Computed values

We ran LAK with a full core hole on r2SCAN geometries on an O atom (neighbours Ga at 1.85 Å (which has 4 O), Zn at 1.97 Å (4 O), Zn at 2.02 Å (4 O), Zn at 2.12 Å (5 O)) in amorphous gallium-zinc oxide (1:2 Ga:Zn) (defect-free, quenched sample 6, 1 eV broadening, energy scale calibrated to ZnO's measured peak) (remark: such values missed their lab check; a learned potential made the glass) and found that its onset of the O K-edge absorption (where the cross-section reaches 0.25 Mb) is 531.97 eV, its centroid of the O K-edge absorption (over 528 to 548 eV) is 538.76 eV, its peak energy of the O K-edge absorption (1st of 3 peaks) is 535.0 eV, its peak energy of the O K-edge absorption (2nd of 3 peaks) is 538.5 eV and its peak energy of the O K-edge absorption (3rd of 3 peaks) is 541.0 eV.
When an O atom (neighbours Ga at 1.90 Å (which has 6 O), In at 2.15 Å (5 O), In at 2.29 Å (6 O)) in amorphous indium-gallium oxide (3:1 In:Ga) (defect-free, quenched sample 6, 1 eV broadening, energy scale calibrated to ZnO's measured peak) is calculated with r2SCAN with a full core hole (remark: such values missed their lab check; a learned potential made the glass), the onset of the O K-edge absorption (where the cross-section reaches 0.25 Mb) is 530.93 eV, the centroid of the O K-edge absorption (over 528 to 548 eV) is 538.43 eV, the peak energy of the O K-edge absorption (1st of 4 peaks) is 532.3 eV, the peak energy of the O K-edge absorption (2nd of 4 peaks) is 534.2 eV, the peak energy of the O K-edge absorption (3rd of 4 peaks) is 539.2 eV and the peak energy of the O K-edge absorption (4th of 4 peaks) is 542.5 eV.